With LDA on r2SCAN+rVV10 geometries, we obtain for an antipolar o-Hf0.5Zr0.5O2 (010) film (Pbca, freestanding, 6 cation layers thick) (2 NH-for-O substitution(s) per 51 Å² surface cell on each side, layer-by-layer Hf/Zr ordering, indices of the 10.0 × 5.2 × 5.1 Å bulk cell) (remark: not checked against measurements; sensitive to the arrangement of H) an abs(E_vac(top face) − E_vac(bottom face)) of 0.14 eV.
With LDA on r2SCAN+rVV10 geometries, we obtain for a free-standing (100) film of 6 cation layers cut from rutile (P42/mnm) GeO2 (2×2 cell, with 5 H2O taken up on each face per 51 Å² cell) (remark: not checked against measurements; some molecules are loosely bound and turn easily; sensitive to the arrangement of H) an abs(E_vac(top face) − E_vac(bottom face)) of 0.01 eV.